Simulation summary

crystal & symmetry & case & theory & remark & defect formation enthalpy ΔH_f [eV] \\
\hline
KBaSb & P31m & neutral K vacancy, 27-atom cell, from the pure elements & GGA-PBEsol & - & 1.4 \\
orthorhombic BaRu₂Ge₂ & Fddd & Ru_Ge× defect, 30-atom supercell, referenced to the pure elements & GGA-PBEsol & - & 3.5 \\
rhombohedral LaPt₄Zn₂Al & R3̄m & Pt_La× defect, 32-atom supercell, referenced to the pure elements & r2SCAN+SOC & doubtful: it includes the strain energy of another functional's geometry & 4.4 \\
Ga5Al2N5P2 & P1 & neutral Ga-on-Al antisite (3-fold site), 28-atom cell, from the pure elements & r2SCAN+D3(BJ) & doubtful: it includes the strain energy of another functional's geometry & 1.5 \\
monoclinic W₄Mo₂C₃ & Cm & V_W× defect (site 1 of 3), 27-atom supercell, referenced to the pure elements & HSE06 hybrid DFT & doubtful: it includes the strain energy of another functional's geometry & 1.9 \\
trigonal CsFeMo₂O₈ & P3̄ & Csᵢ× defect, 36-atom supercell, referenced to the pure elements & r2SCAN meta-GGA & not the ground state & -1.5 \\
hexagonal BaCdOPo & P6₃mc & V_O× defect, 32-atom supercell, referenced to the pure elements & WC & doubtful: it includes the strain energy of another functional's geometry & 3.9 \\
monoclinic MnAuO₃ & P2₁/m & V_O× defect (next to 1 Au and 2 Mn), 30-atom supercell, referenced to the pure elements & HSE06 hybrid DFT & not the ground state; doubtful: it includes the strain energy of another functional's geometry & 2.6 \\
trigonal In₃AlN₃P & P3m1 & Nᵢ× defect, 32-atom supercell, referenced to the pure elements & r2SCAN meta-GGA & - & 1.1 \\
cubic ZrTi₃N & Pm3̄m & Ti_Zr× defect, 35-atom supercell, referenced to the pure elements & GGA-PBEsol & - & -0.2 \\
orthorhombic YNi₃Zn₂ & Cmmm & V_Ni× defect (12-fold site), 36-atom supercell, referenced to the pure elements & GGA-PBEsol & - & 1.3 \\
rhombohedral RaSrBr₄ & R3̄m & Srᵢ× defect, 24-atom supercell, referenced to the pure elements & MS0 & doubtful: it includes the strain energy of another functional's geometry & 2.3 \\
monoclinic La₆PtSe₅ & C2/m & Oᵢ× defect, 36-atom supercell, referenced to the pure elements & r2SCAN meta-GGA & - & -4.4 \\
hexagonal YPd₂Si & P6₃/mmc & Yᵢ× defect, 32-atom supercell, referenced to the pure elements & GGA-PBEsol & doubtful & 1.4 \\
trigonal Mo₂Zn₉Al₃ & P3̄m1 & V_Zn× defect (next to 2 Mo and 8 Zn), 42-atom supercell, referenced to the pure elements & r2SCAN+rVV10 & - & 1.2 \\
trigonal InGa₅Sb₆ & P3m1 & In_Ga× defect (site 1 of 5), 48-atom supercell, referenced to the pure elements & r2SCAN+D3(BJ)-ATM+SOC & doubtful: it includes the strain energy of another functional's geometry & 0.0 \\